Q: What does r2SCAN give for Hf₂Ca₂Ge₂O (space group I4/mmm)?
A: The total magnetic moment per atom is 0.07 μB/atom.

Task: estimate the rev-vdW-DF2 result for ditellurium bromide (Te₂Br) (space group P1̄).
Answer: total magnetic moment per atom 0.00 μB/atom

Q: What does r2SCAN+U give for NbVF6 (space group P63/mmc)?
A: The total magnetic moment per atom is 0.00 μB/atom.

Q: What does PBE give for Li3PS4 (space group Pmn21)?
A: The total magnetic moment per atom is 0.00 μB/atom.

Q: What does PBE give for Mn₃GeN (space group Cmcm)?
A: The total magnetic moment per atom is 0.45 μB/atom.
Measurements on Mn3GeN (T4 tetragonal, I4/mcm) find a saturation moment per atom of 0.158 μB (approximate, extrapolated to 0 K and infinite field).

Task: estimate the r2SCAN+rVV10 result for SbAsTe₃ (space group P1).
Answer: total magnetic moment per atom 0.00 μB/atom

Q: What does r2SCAN give for ordered Rb₀.₅K₀.₅AuTe (space group Pmma)?
A: The total magnetic moment per atom is 0.00 μB/atom.

Task: estimate the r2SCAN result for ordered Na₀.₅Li₀.₅BO₂ (space group I4̄).
Answer: total magnetic moment per atom 0.00 μB/atom